First-principles data

Compound	System	Functional	Remark	Transition level above valence band of monoclinic HfO2 (+3/+2) [eV]	Transition level above valence band of monoclinic HfO2 (+2/+1) [eV]
O vacancy with 2 N in place of 2 O beside it near the interface of monoclinic HfO2(001) on amorphous SiO2	0.7 Å into the monoclinic HfO2 from interface 1	HSE06	one site in one model; a metastable level; a nearby site is lower; a lower state of another sort isn't counted; this method missed its lab check	1.13	2.26